Calculated properties

Formula & Symmetry & Case & Theory & Remark & Result & measured \\
\hline
rutile RuO2 & - & neutral interstitial hydrogen atom, O-rich case, periodic cell with 24 atoms & r2SCAN & doubtful: it includes the strain energy of another functional's geometry & defect formation enthalpy ΔHf -0.14 eV & - \\
α-BeO & - & rhodium-for-beryllium substitution, substituted fraction x = 1/18 & TPSS & doubtful & computed maximum bandgap in the neighbourhood of the Fermi energy 2.328 eV & undoped BeO (P63mc): band gap 10.5 eV (300 K, average over anisotropy) \\
ZrTi2MoN2 & P2/m & neutral titanium-on-molybdenum antisite defect, 24-atom supercell, referenced to the pure elements & PBEsol & - & defect formation enthalpy ΔHf -1.17 eV & - \\
Hg3Zn2Se5 & Cm & bismuth-for-mercury substitution (site 2 of 3), substituted fraction x = 1/9 & HSE06 & doubtful: it includes the strain energy of another functional's geometry & substitutional energy 1.25 eV & - \\
Ba2NiPtGe6 & Amm2 & - & OFR2 & - & computed E_gap 0.00 eV & - \\
AgBiW2O8 & C2/m & - & r2SCAN & - & formation energy from the elements -1.89 eV/atom & - \\
EuAl2Ge2 & P-3m1 & (11-20) facet, t_film = 6.3 Å & HSE06 & - & electronic DOS in a window of about ±0.2 eV centered on the Fermi energy 0.155 states/eV per atom; spin polarization near EF 56.11 %; max. atomic spin moment ms 6.959 μ_B & - \\
HfZr3Se8 & R-3m & neutral zirconium self-interstitial, 24-atom supercell & HSE06+D3(BJ) & - & computed maximum bandgap in the neighbourhood of the Fermi energy 0.494 eV; computed ε(lowest unoccupied) − ε(highest occupied) 0.000 eV & - \\
MgAgBi & P4/nmm & - & r2SCAN & - & electronic DOS in a window of about ±0.4 eV centered on the Fermi energy 0.178 states/eV per atom & - \\
MnFe3Ni & R3m & (11-20) surface, 7.3 Å film & PBEsol & doubtful & specific surface energy 3.07 J m⁻² & - \\
Ni4Ga3Ge & R3 & neutral germanium-on-nickel antisite defect (next to 6 Ga, 1 Ge and 6 Ni), 32-atom supercell & r2SCAN+rVV10 & - & electronic DOS in a window of about ±0.4 eV centered on the Fermi energy 0.323 states/eV per atom & - \\
La6Co2N & C2/m & (110) facet, t_film = 14.9 Å & BEEF-vdW & doubtful: it includes the strain energy of another functional's geometry & specific surface energy 0.68 J m⁻² & - \\
HfO2 & Pbcn & - & DD-r2SCANH & - & median optical excitation energy 11.83 eV & - \\
Ta2Pd & Fmmm & (100) surface, 12.7 Å film & PBEsol & - & specific surface energy 2.82 J m⁻² & - \\
Mg2Zn5O7 & Imm2 & mercury-for-zinc substitution (site 1 of 3), substituted fraction x = 1/10 & SCAN+rVV10 & doubtful: it includes the strain energy of another functional's geometry & substitutional energy 3.14 eV & - \\
CrPdAs & Pnma & (001) facet, t_film = 11.3 Å & HSE06 & - & electronic DOS in a window of about ±0.2 eV centered on the Fermi energy 0.307 states/eV per atom; spin polarization near EF 18.87 % & - \\